DFT results

With HSE06 on r2SCAN geometries, we obtain for a hydroxyl's O at interstitial H (charge +1) in amorphous InGaZnO4 cooled from the melt at 3 K/ps (remark: such values missed their lab check; a learned potential made the glass; some sites include a lasting rearrangement of the glass) a size of the quadrupole coupling C_Q of ¹⁷O (mean over the 3 sites where it's bonded to 1 In, 1 Ga and 1 Zn) of 5.42 MHz, a site-averaged magnitude of C_Q for ¹⁷O coordinated to 1 In and 1 Zn (3 sites) of 5.50 MHz and a site-averaged magnitude of C_Q for ¹⁷O coordinated to 1 In and 2 Zn (4 sites) of 4.71 MHz.